First-principles data

Compound, Space group, Case, Functional, Remark, Result
tetragonal AlTi, P4/mmm, "hydrogen hopping between interstitial positions, at the highest-energy saddle point for 3D diffusion, H coordinated by 2 Al and 1 Ti", DFT (r2SCAN), "run without spin, though r2SCAN would give the crystal moments", shortest H-Al distance 1.73 Å; shortest H-Ti distance 1.83 Å; distance of H from the nearest ideal Al site 1.57 Å; length of H's hop 1.71 Å
cubic ScAl3, Pm-3m, "hydrogen in an interstitial position (H_i), alternative low-energy site, H coordinated by 6 Al, 2.04 Å from the nearest ideal Al position", DFT (r2SCAN), -, shortest H-Al distance 2.01 Å
cubic Al, Fm-3m, "Ti_Al-H_i pair, 108-site cell, d_pair = 1.79 Å, 4 host neighbors in common, CN(H–Al) = 5", DFT (r2SCAN), -, shortest H-Al distance 2.03 Å